Simulation summary

| formula | space group | system | functional | remark | ⁷³Ge hyperfine principal value A_1 (ordered by increasing magnitude) [MHz] | ⁷³Ge hyperfine principal value A_2 (ordered by magnitude) [MHz] | ⁷³Ge A-tensor eigenvalue of largest magnitude [MHz] |
|---|---|---|---|---|---|---|---|
| diamond-cubic Ge | Fd-3m | vacancy of Ge next to a vacancy of Ge, at the measured lattice, charge -3, spin 1/2, about C1 symmetry, nucleus: Ge with 3 Ge at 2.48 to 2.52 Å, 3.29 Å from the atom with the most spin | HSE | probably depends on the cell's size; sensitive to the k-mesh; the isotropic part lacks core polarization | -124 | -125 | -143 |
| sapphire (Al2O3) | - | Ge_{Al}-Va_{Al} pair, charge 0, spin 1, about C1 symmetry, nucleus: Ge with 6 O at 1.84 to 1.95 Å, part of the defect, 3.81 Å from the atom with the most spin | HSE | the ground state is unsure; the isotropic part lacks core polarization | 0.14 | 0.23 | 0.25 |
| monoclinic ZrO2 | - | Ge_{Zr}, charge -1, spin 1/2, about C1 symmetry, nucleus: Ge with 3 O at 1.84 to 1.87 Å, part of the defect and with the most spin | HSE | this charge is never the stable one; the isotropic part lacks core polarization | -1057 | -1058 | -1105 |
| zinc-blende SiGe | F-43m | B on Si's site next to a vacancy of Si, an ordered alloy, charge 0, spin 1/2, about Cs symmetry, nucleus: Ge with 3 Si at 2.41 to 2.46 Å, 3.7 Å from the atom with the most spin, mean of 2 alike | HSE | rough, as it's sensitive to the k-mesh; the isotropic part lacks core polarization | -32.0 | -32.8 | -40.7 |
| hexagonal GeO2 | - | N_{O}, charge +1, spin 1, about C1 symmetry, nucleus: Ge with 3 O at 1.71 to 1.72 Å and 1 N at 1.95 Å, 1.95 Å from the atom with the most spin | HSE | a lower, rearranged state exists; the isotropic part lacks core polarization | 7.65 | 7.73 | 8.39 |